Computed values

amorphous Ni50Zr50 with one Zr atom replaced by Bi, site-averaged
functional: PBEsol on r2SCAN geometries
remark: not checked against measurements; a learned potential made the glass; only 2 sites gave a value; sites were chosen for an easy hop of the host's atom
E_bind to an adjacent Zr vacancy (> 0 for attraction): 0.12 eV
barrier to jump into a neighbouring Zr vacancy: 0.20 eV

amorphous ZrB2 with one Zr atom replaced by Pt, site-averaged
functional: PBEsol on r2SCAN geometries
remark: not checked against measurements; a learned potential made the glass; some hops differ from the host atom's; sites were chosen for an easy hop of the host's atom
E_bind to an adjacent Zr vacancy (> 0 for attraction): 0.40 eV

amorphous ZrB2 with one Zr atom replaced by Rh, site-averaged
functional: PBEsol on r2SCAN geometries
remark: not checked against measurements; a learned potential made the glass; some hops differ from the host atom's; sites were chosen for an easy hop of the host's atom
E_bind to an adjacent Zr vacancy (> 0 for attraction): 0.09 eV
activation energy offset from zirconium self-diffusion by vacancy hopping (migration energy difference minus vacancy binding energy): 0.24 eV